Computed values

Task: estimate the ωB97M-V/SMD//B3LYP-D4 result for the intermediate in the aqueous cleavage of the Al-O bond of AlCl2(H2O)-OAl(OH)2(H2O) (a cluster model of Al2O3) by H2O2 (keeping its O-O bond) (3 further explicit waters, etchant at 1 mol/L, a path on which the metal first binds the new group; at this point: with the bond whole and a new group other than water on the metal).
Answer: Al(central)–O(leaving) Wiberg index 0.38, intrinsic atomic orbital (IAO) charge on the Al center 1.21 e and IAO charge on the leaving O -0.89 e